Calculated properties

Ca3Ti2ON4 in Immm, no. 71 was studied in HSE, where its calculated least direct gap equals 1.95 eV.